First-principles data

HSE06+D3(BJ)//r2SCAN+rVV10 gives the Ti cluster of 2 atoms on β-Si₃N₄(101̄0) carrying 4.5 NH₂/nm² and 4.5 NH/nm² (no reaction with the surface) (remark: the same calculation in r2SCAN+rVV10 missed its lab check; may include a change of the surface itself; rests on an intact structure that is metastable against reacting with the surface; the flat form isn't level) an E(heaped or upright) − E(flat-lying) of -0.23 eV.